Task: estimate the optB88-vdW//rev-vdW-DF2 result for SiCl2(CH3)2 adsorbed on Ru(0001) (remark: the same calculation in rev-vdW-DF2 missed its lab check on binding energies).
Answer: harmonic free energy of adsorption at 10 Pa (200 °C) 0.46 eV, harmonic free energy of adsorption at 10 Pa (300 °C) 0.71 eV and harmonic free energy of adsorption at 10 Pa (400 °C) 0.95 eV

Task: estimate the r²SCAN-D4//ωB97X-D3(BJ) result for the I⁻ + Co(CO)2⁺ ion-pair channel of gas-phase CoI(CO)2 under electron impact (remark: not checked against measurements).
Answer: thermochemical threshold energy at 0 K 7.08 eV

Task: estimate the PBE0-D3(BJ)//ωB97X-D3(BJ) result for the gas-phase ligand-exchange reaction WF6 + Al(CH3)2Cl → WClF5 + Al(CH3)2F (remark: not checked against measurements).
Answer: transition-state enthalpy at 298 K (relative to the separated reactants, singlet path, step 1 of 2) 3.0 kJ/mol

Q: What does r²SCAN+rVV10 give for a shorted capacitor of polar (Pca21) Hf0.5Zr0.5O2 (001) between O-ended IrO2(100) electrodes (8 cation planes thick, ordered alloy, rutile IrO2 strained to fit the film, abrupt single-domain model, polarization counted from cubic fluorite, polarized from bottom to top, with one O vacancy in the outermost layer at the bottom interface, one per 79 Å², neutral cell, planes counted from the interface that the polarization points away from) (remark: not checked against measurements; the film became distorted at an interface)?
A: The defect-induced band shift relative to the Fermi level in cation plane 7 is -0.13 eV and the defect-induced band shift relative to the Fermi level in cation plane 8 is -0.08 eV.

Task: estimate the LAK on r²SCAN geometries result for a Ga atom (neighbours O at 1.83, 1.84 and 1.84 Å; H at 1.57 Å; nearest metal Ga at 3.07 Å; 1.57 Å from the defect) at an O vacancy holding two H (charge +2; as one H on metal and a hydroxyl; the missing O was bonded to 2 Ga and 1 Zn; nearest metals Ga at 1.7 Å, Zn at 1.9 Å, Ga at 2.5 Å, Ga at 3.1 Å and In at 3.5 Å) in amorphous In-Ga-Zn oxide (In:Ga:Zn = 1:3:2) (remark: such values missed their lab check; a learned potential made the glass).
Answer: quadrupole coupling C_Q of ⁷¹Ga -11.9 MHz and field-gradient asymmetry η 0.56

Task: estimate the DFT-r2SCAN result for the 90° Shockley partial in GaP (F-43m) (Burgers vector 1/6⟨112⟩, line along ⟨110⟩, glide plane (111), core structure: glide set, with the single-period reconstruction, dipole array with cores 19 Å apart) (remark: not checked against measurements; the cell has little or no gap, so it may not be converged).
Answer: core energy (core radius b, mean of the Ga and P cores) 0.273 eV/Å and line energy (core, elastic and stacking fault parts, mean of the Ga and P cores) 0.682 eV/Å

Task: estimate the RPBE//rev-vdW-DF2 result for B adlayer on the Mo(110) surface (cell cross-section 1.12 nm^2).
Answer: mean formation energy per adsorbate (0.9 per nm², against BH3(g) and H2(g)) -0.77 eV, mean formation energy per adsorbate (5.3 per nm², against BH3(g) and H2(g)) -1.21 eV, mean formation energy per adsorbate (10.7 per nm², against BH3(g) and H2(g)) -1.23 eV, mean formation energy per adsorbate (22.3 per nm², against BH3(g) and H2(g)) -1.17 eV and mean formation energy per adsorbate (23.2 per nm², against BH3(g) and H2(g)) -1.17 eV

Task: estimate the RPBE//rev-vdW-DF2 result for the dissociation of Rh(CH3C(CH2)CH3)(CO)2* into Rh(CO)2* and CH3C(CH2)CH3* on Al/Rh-terminated RhAl(110).
Answer: activation barrier from the adsorbed reactant 0.30 eV

Task: estimate the DFT-PBEsol result for Fe (No. 229) (pure shear stress on the (110) plane in the [1-10] direction).
Answer: magnetic moment (per 1-atom cell, at 17.5% shear strain) 2.16 μB, magnetic moment (per 1-atom cell, at 21% shear strain) 2.17 μB and magnetic moment (per 1-atom cell, at 24.5% shear strain) 2.16 μB

Q: What does DFT-HSE06 give for interstitial Al in 2H-WSe2 (P63/mmc) (with the pure elements as reservoirs) (remark: a lower state may be missing; not checked against measurements)?
A: The formation energy with Fermi level in mid gap is 2.50 eV, the most stable charge with Fermi level in mid gap is 1 e, the formation energy with Fermi level at valence band top (charge +3) is 1.40 eV, the formation energy with Fermi level at valence band top (charge +2) is 1.42 eV and the formation energy with Fermi level at valence band top (charge +1) is 1.74 eV.

Q: What does RPBE//PBE0-D3(BJ) give for the gas-phase reaction RhF3 → RhF2 + F (remark: not checked against measurements)?
A: The reaction enthalpy at 298 K is 283.1 kJ/mol.

Q: What does DFT-HSE06 give for interstitial C in h-BN (P63/mmc) (with the pure elements as reservoirs) (remark: a lower state may be missing; not checked against measurements)?
A: The formation energy with Fermi level in mid gap is 6.84 eV, the most stable charge with Fermi level in mid gap is -1 e, the formation energy with Fermi level at valence band top (charge +2) is 4.09 eV, the formation energy with Fermi level at valence band top (charge +1) is 5.63 eV, the formation energy with Fermi level at valence band top (charge 0) is 7.37 eV and the formation energy with Fermi level at valence band top (charge -1) is 9.60 eV.

Task: estimate the transition-state theory on optB88-vdW//r²SCAN+rVV10 result for the reaction O-H* + AlMe2(OiPr) → O-AlMe(OiPr)* + CH4 (AlMe2(OiPr) = isopropoxodimethylaluminium) at a full inhibitor layer of acetic acid (bound by AcOH + OH* → C2H3O2* + H2O; 3.4 per nm²), less one molecule per cell, on a-SiO2 with a surface OH coverage of 4.1 per nm² (1.45 nm² supercell, gas pressure 10 Pa) (remark: not checked against measurements; one patch of a glass that a learned potential made; the slab has a lower form; with estimated vibrations).
Answer: log10 of the rate constant of the reaction from the adsorbed state in s⁻¹ (250 °C) 6.0

Q: What does scalar-relativistic LDA give for a two-atom system of uncharged Ge and Rb in free space (collision treated classically, repulsive wall only, lowest state found, as a function of relative translational energy) (remark: not checked against measurements)?
A: The momentum-transfer cross section (at 100 eV) is 4.36 Å², the momentum-transfer cross section (at 300 eV) is 2.61 Å², the momentum-transfer cross section (at 1000 eV) is 1.42 Å² and the momentum-transfer cross section (at 3000 eV) is 0.745 Å².

Q: What does ωB97M-V/SMD//B3LYP-D4 give for the aqueous cleavage of the Si-C bond of Si(OH)2-CH2 in the ring Si(OH)2CH2(SiH2CH2)2 (a cluster model of SiC or SiCO) by F⁻ (with 3 extra explicit water molecules and 1 M etchant, via an associative route) (remark: this method missed its lab check)?
A: The Gibbs energy of the reactant complex relative to the separated reactants (25 °C) is 24.1 kJ/mol, the Gibbs energy of the first transition state relative to the separated reactants (Si-F forms, 25 °C) is 66.6 kJ/mol, the Gibbs energy of the intermediate relative to the separated reactants (adduct, 25 °C) is 58.2 kJ/mol, the Gibbs energy of the second transition state relative to the separated reactants (Si-C breaks and H transfer, 25 °C) is 145.1 kJ/mol and the Gibbs energy of the product complex relative to the separated reactants (25 °C) is -50.8 kJ/mol.

Q: What does binary-encounter-Bethe (BEB) theory on Hartree-Fock orbitals with an ωB97M-V threshold give for gaseous Ge(O)H2 (name: dihydridooxogermanium) (remark: not checked against measurements)?
A: The electron energy at the peak of the ionization cross section is 72 eV.

Task: estimate the scalar-relativistic MP2 result for a two-atom system of uncharged In and Sn in free space (lowest-energy state found, with respect to the isolated atoms) (remark: not checked against measurements).
Answer: interaction energy (1.6 Å apart) 19.93 eV, interaction energy (1.8 Å apart) 7.844 eV, interaction energy (2 Å apart) 2.418 eV, interaction energy (2.2 Å apart) -0.034 eV and interaction energy (2.4 Å apart) -1.387 eV

Q: What does DFT-r2SCAN give for L12 AgPt3 (No. 221) (remark: not checked against measurements)?
A: The ballistic conductance per area (across the (001) plane) is 1.07 ×10¹⁵ S/m², the ballistic conductance per area (across the (110) plane) is 1.07 ×10¹⁵ S/m², the ballistic conductance per area (across the (111) plane) is 1.04 ×10¹⁵ S/m² and the ballistic conductance per area (mean over all planes) is 1.07 ×10¹⁵ S/m².

Task: estimate the PBEsol (partly with r²SCAN force constants) + T-matrix and Boltzmann transport result for a Sr-on-C substitution in zinc blende SiC (charge state +4, free-carrier scattering neglected, defect concentration 1 × 10²⁰ cm⁻³) (remark: the same calculation in r2SCAN missed its lab check on dopants that give free carriers; the defect's scattering is probably a little low; from a small supercell, whose images affect the defect strongly; rough, as an atom is too loosely held to be harmonic).
Answer: lattice thermal conductivity at 300 K (free paths limited by boundaries to 20 nm) 25.3 W/(m K), lattice thermal conductivity at 300 K (free paths limited by boundaries to 100 nm) 52.9 W/(m K) and lattice thermal conductivity at 300 K (free paths limited by boundaries to 1000 nm) 95.3 W/(m K)

Task: estimate the DFT-r2SCAN result for Ti (P63/mmc) (in tension along [2-1-10], other stresses relaxed) (remark: in r2SCAN the structure is unstable, or nearly so, even before it's strained).
Answer: strain energy (at 1% tensile strain) 0.8 meV/atom, strain energy (at 2.5% tensile strain) 4.4 meV/atom, strain energy (at 5% tensile strain) 15.3 meV/atom, strain energy (at 6.2% tensile strain) 21.8 meV/atom and strain energy (at 7.5% tensile strain) 28.1 meV/atom

Task: estimate the r²SCAN+rVV10 on rev-vdW-DF2 geometries result for an ordered monolayer of the thiol C6HF5S (R-SH → RS* + H*, R = pentafluorophenyl, H* on a surface anion) on bare (0001) surface of α-Al2O3 (areal density 3.41 nm⁻², 2-molecule supercell) (remark: not checked against measurements).
Answer: reaction energy per molecule (from the uncoated surface and the gas, negative if favourable) -2.07 eV

Task: estimate the harmonic transition-state theory on RPBE//rev-vdW-DF2 result for *MoO2I → *MoO2 + *I on t-MoSi2(112) (tetragonal phase, Si-terminated) (remark: the surface itself rearranges).
Answer: log10 of the forward rate constant in s⁻¹ (200 °C) 12.0, log10 of the forward rate constant in s⁻¹ (300 °C) 12.0, log10 of the forward rate constant in s⁻¹ (400 °C) 12.1 and log10 of the backward rate constant in s⁻¹ (300 °C, per site at unit coverages) 9.6

Q: What does RPBE give for the C54 TiSi2 (011) twin boundary with Ag substituting for Si (solute coverage 0.88 nm⁻², axes a < b < c) (remark: not checked against measurements)?
A: The segregation energy from the same sort of site in bulk TiSi2 (negative if bound) (most stable site) is -0.33 eV.

Task: estimate the HSE06 + one-dimensional multiphonon theory result for a N-on-O substitution in β-Ga2O3 (O site with 4 Ga ligands, mean bond length 2.01 Å, net spin moment 1 μB when the charge is 0 and 0 μB when it is -1, metastable geometry at charge 0) (remark: such values missed their lab check badly, and real capture can be far faster).
Answer: direct multiphonon capture cross-section at 300 K (electron capture at charge 0) 1.9e-17 cm², direct multiphonon capture cross-section at 150 K (electron capture at charge 0) 7.5e-18 cm², direct multiphonon capture cross-section at 450 K (electron capture at charge 0) 3.9e-17 cm², direct multiphonon capture coefficient at 300 K (electron capture at charge 0) 4.3e-10 cm³/s and activation energy of the capture cross-section near 300 K (electron capture at charge 0) 0.05 eV

Q: What does DD-PBE0 give for oxygen interstitial defect in a-In-Zn-O, In/Zn = 2/1 (at a site where it rests at charge 0 as a peroxide ion, with O bonded to In at 2.18 Å, In at 2.28 Å, In at 2.38 Å, In at 2.59 Å, and O bonded to In at 2.23 Å, In at 2.33 Å, In at 2.49 Å, Fermi level at the conduction band minimum, against ½O2) (remark: a learned potential made the glass; not checked against measurements, and a related check on crystals missed; one site in one model)?
A: The formation energy (charge 0) is 1.07 eV and the formation energy (charge -2) is -0.84 eV.

Q: What does HISS give for O-vacancy defect in a-In-Ga-Zn-O of metal composition In:Ga:Zn = 5:1:3 (atomic) (remark: a learned potential made the glass; not checked against measurements; leaves out sites that trap nothing; some of its traps are shallow in r2SCAN, and may ionise in a larger cell)?
A: The standard deviation over sites of the transition level (+2/0) is 0.26 eV, the standard deviation over sites of the transition level (+2/0, after any downhill hop at each charge) is 0.28 eV and the standard deviation over sites of the transition level (+2/0, with both charges kept at one site) is 0.28 eV.

Q: What does rev-vdW-DF2//r²SCAN+rVV10 give for the reaction MoCl5 → MoCl4* + Cl* at a full inhibitor layer of butylphosphonic acid (bound by BuPO3H2 + OH* → PC4H10O3* + H2O; 4.7 per nm²) on a-Ta2O5 with a surface OH coverage of 4.7 per nm² (simulation cell cross-section 1.27 nm²) (remark: not checked against measurements; from a constrained structure, not a true saddle; one patch of a glass that a learned potential made; the slab has a lower form)?
A: The transition-state energy (relative to the separated reactants) is 5.02 eV and the activation barrier (from the adsorbed state) is 5.56 eV.

Q: What does r²SCAN ΔSCF give for Sn on In's site next to a vacancy of Ga in InGaZnO4 (P2/m) (Ga and Zn ordered in rows, charge -2, on the In site with 6 O at 2.17 to 2.23 Å, atom: O with 1 Sn at 2.03 Å and 2 In at 2.13 Å, 2.0 Å from the defect) (remark: such values missed their lab check)?
A: The core-level O 1s binding-energy shift (relative to the same site in the perfect crystal) is -1.07 eV, the core-level O 1s binding-energy shift (relative to the mean over O's sites in the perfect crystal) is -1.17 eV, the initial-state part of the O 1s shift (relative to the same site in the perfect crystal) is -1.06 eV and the final-state (screening) part of the O 1s shift (relative to the same site in the perfect crystal) is -0.01 eV.

Q: What does DFT-r2SCAN give for Ti_W substitutional defect in amorphous W4N (averaged over sites) (remark: not checked against measurements; a learned potential made the glass; other atoms move most in some hops; sites were chosen for an easy hop of the host's atom)?
A: The barrier to hop into a neighbouring W vacancy is 0.44 eV.

Task: estimate the ωB97M-V/SMD//B3LYP-D4 result for Si–Si oxidation in SiH(SiH3)(OH)–SiH3 (Si cluster model) by CH3COOOH(aq) (extra explicit H2O: 3, etchant: 1 mol/L, reaction type: multistep oxidation) (remark: this method missed its lab check).
Answer: Gibbs energy barrier at 25 °C (largest rise from the reactants or any minimum reached first) 84.4 kJ/mol, log10 of the Eyring rate per bond in s⁻¹ (25 °C, 1 mol/L of etchant) -2.0 and log10 of the second-order Eyring rate constant per bond in L mol⁻¹ s⁻¹ (25 °C, dilute limit) -2.0

Task: estimate the r²SCAN + Boltzmann transport with a constant mean free path result for cubic Laves phase LaAl2 (No. 227) (relaxed using the r2SCAN functional) (remark: not checked against measurements).
Answer: transverse orbital magnetoresistance Δρ/ρ (averaged over three axes, with field times mean free path at 100 T nm) 1.8 %, transverse orbital magnetoresistance Δρ/ρ (averaged over three axes, with field times mean free path at 1000 T nm) 40 %, longitudinal orbital magnetoresistance Δρ/ρ (averaged over three axes, with field times mean free path at 100 T nm) 0.62 % and longitudinal orbital magnetoresistance Δρ/ρ (averaged over three axes, with field times mean free path at 1000 T nm) 14 %

Task: estimate the DFT-r2SCAN result for a Cr-on-Zr substitution in m-ZrO2 (total spin moment of 3 μB in the -1 charge state and 4 μB in the -2 charge state) (remark: such values missed their lab check).
Answer: relaxation energy (charge -1, from the geometry of charge -2) 2.04 eV